Calculated properties

formula, system, method, remark, result
Ge-Ge bond oxidation by aqueous HOCl in wet etching of germanium (modeled as a Ge(GeH3)(OH)2-GeH3 cluster), "3 additional explicit water molecules, 1 M etchant, stepwise oxidation", r2SCAN-D4/SMD//B3LYP-D4, this method missed its lab check, "Gibbs free energy of the reactant complex relative to the separated reactants at 25 °C 8.9 kJ/mol; Gibbs activation energy ΔG‡ of TS1 measured from the separate reactants (3 H transfers with formation of the Ge-O bond, 25 °C) 55.3 kJ/mol; ΔG(INT) vs. separated reactants (adduct, 25 °C) 20.6 kJ/mol; Gibbs energy of the second transition state relative to the separated reactants (Ge-O forms, Ge-Ge breaks and O-Cl breaks, 25 °C) 52.6 kJ/mol; ΔG of the product complex vs. separated reactants (25 °C) -304.0 kJ/mol"
Si-C bond breaking by HF in the water-solvated Si(OSiH3)3-CH3 cluster model of a low-permittivity organosilicate, "direct reaction in 1 M etchant without forming an adduct, 3 extra explicit solvent waters", r2SCAN-D4/SMD//B3LYP-D4, this method missed its lab check, "Gibbs free energy of the reactant complex relative to the separated reactants at 25 °C 33.8 kJ/mol; Gibbs energy of the transition state relative to the separated reactants (Si-F forms, Si-C breaks and 4 H transfers, 25 °C) 158.5 kJ/mol; ΔG of the product complex vs. separated reactants (25 °C) -67.7 kJ/mol"
aqueous cleavage of the Si-N bond of Si(NHSiH3)2(OH)-NHSiH3 (a cluster model of silicon nitride) by NH2OH (by its O), "3 additional explicit water molecules, 1 M etchant, associative mechanism", r2SCAN-D4/SMD//B3LYP-D4, this method missed its lab check, "Gibbs free energy of the reactant complex relative to the separated reactants at 25 °C 12.8 kJ/mol; Gibbs energy of activation Δ‡G for TS1 measured from the isolated reactants (formation of the Si-O bond, 25 °C) 51.0 kJ/mol; Gibbs free energy of the first intermediate (adduct) relative to the separated reactants at 25 °C 50.7 kJ/mol; Gibbs free energy of the second transition state (H transfer) relative to the separated reactants at 25 °C 52.2 kJ/mol; ΔG of the second intermediate vs. separated reactants (adduct, 25 °C) 28.7 kJ/mol; relative Gibbs energy of intermediate 3 (adduct, 25 °C, separated reactants = 0) 28.8 kJ/mol"
reaction of the SiO2 model cluster Si(OH)F2-OSiH3 with HF2⁻ and NH4⁺ in water that breaks the Si–O bond, associative route in 1 M pre-associated etchant with 3 extra explicit solvent waters, LC-ωPBE-D3(BJ)/SMD//B3LYP-D4, this method missed its lab check, "Gibbs free energy of the reactant complex relative to the separated reactants at 25 °C 20.1 kJ/mol; Gibbs energy of activation Δ‡G for TS1 measured from the isolated reactants (formation of the Si-F bond, 25 °C) 28.9 kJ/mol; Gibbs free energy of the first intermediate (adduct) relative to the separated reactants at 25 °C -3.1 kJ/mol; Gibbs free energy change from the free reactants to the second transition state (formation of the Si–F bond and 3 hydrogen transfers) at 25 °C 40.5 kJ/mol; ΔG of the second intermediate vs. separated reactants (adduct, 25 °C) -15.8 kJ/mol; relative Gibbs energy of intermediate 3 (adduct, 25 °C, separated reactants = 0) 17.3 kJ/mol"